rev-vdW-DF2 run on cyclo[C(CH2CH2)CHCHCHCH]* on Al/Ru-terminated RuAl(110) finished: shortest bond from adsorbate C to surface Ru = 2.13 Å, shortest bond from adsorbate H to surface Ru = 1.95 Å, shortest bond from adsorbate C to surface Al = 2.44 Å, C-H bond length within the adsorbate = 1.17 Å, longest C-C bond length within the adsorbate = 1.55 Å
rev-vdW-DF2 run on RuCp2 adsorbed on Ru(0001) precovered with 3.8 CO per nm², 1.59 nm² cell finished: shortest bond from adsorbate C to surface Ru = 2.35 Å, longest Ru-C bond length within the adsorbate = 2.22 Å, longest C-C bond length within the adsorbate = 1.47 Å